Na2Cu(SeO4)2 (space group P-1) / r2SCAN+U / formation enthalpy: -1.2 eV/atom
C4H16Br6N2Sn (space group Pnnm) / r2SCAN+rVV10 / occupation n_5p per Sn atom: 1.3 / normalized first moment of the occupied Sn 5p projected density of states about the VBM: -3.03 eV / occupation n_2p per C atom: 3.1 / normalized first moment of the occupied C 2p projected density of states about the VBM: -4.95 eV / occupation n_4p per Br atom: 5.4 / normalized first moment of the occupied Br 4p projected density of states about the VBM: -1.17 eV
ordered Ta0.5Nb1.5S3 (space group P6_322) / r2SCAN shifted to the HSE06 gap / no(589 nm): 4.79 / nc(589 nm): 4.29
Pu2Br4F (space group R-3m) / r2SCAN+rVV10 / nearest-neighbour bond length d(Pu–F): 2.25 Å / nearest-neighbour bond length d(Pu–Br): 3.07 Å